Calculated properties

An O atom (in CO; bonded to C) of reacted tricarbonyl(2,3-dimethylbutadiene)ruthenium (split into C8H10O2Ru (on Mo and O) and CO (on Mo)) on p(2×1)-O/Mo(110) (0.5 ML, threefold hollow) (surface coverage 0.89 nm⁻²) was studied in PBEsol ΔSCF on r2SCAN+rVV10 geometries (remark: not checked against measurements; other products may be lower), where its O 1s binding energy shift vs. C-bonded O in gaseous Ru(dmbd)(CO)3 after adding the work function of the surface without the adsorbate equals -2.61 eV.
Within LAK ΔSCF on r2SCAN geometries, an O atom (neighbours Ga at 1.95 Å (which has 5 O), Zn at 2.02 Å (5 O), Zn at 2.04 Å (4 O), In at 2.25 Å (5 O)) in amorphous InGaZnO4 (cooled at 270 K/ps) (defect-free, quenched sample 5) (remark: not checked against measurements; a learned potential made the glass) is found to have an O 1s core-level binding energy shift relative to the O average in the defect-free film of -0.19 eV.
An O atom (bonded to N) of intact adsorbed NO on uncovered (111) face of rhodium (surface coverage 1.01 nm⁻²) was studied in PBEsol ΔSCF on r2SCAN+rVV10 geometries (remark: not checked against measurements), where its ΔBE(O 1s) vs. O bonded to 2 H in gas-phase H2O, after adding the work function Φ of the adsorbate-free surface equals -3.77 eV.
An O atom (neighbours Zn at 2.00 Å (which has 4 O), Zn at 2.03 Å (4 O), Zn at 2.07 Å (4 O), In at 2.21 Å (6 O); 3.42 Å from the defect) at an O vacancy holding one H (charge +1; as H on metal; the missing O was bonded to 1 In and 3 Zn; nearest metals Zn at 1.9 Å, In at 1.9 Å, Zn at 2.1 Å, Zn at 2.6 Å and Zn at 3.3 Å) in a-InZnO (In:Zn = 1:1) was studied in LAK ΔSCF on r2SCAN geometries (remark: not checked against measurements; a learned potential made the glass; without the cell's charged background, about 0.2 eV higher per unit of positive charge), where its O 1s core-level binding energy shift relative to the O average in the defect-free film equals 0.19 eV.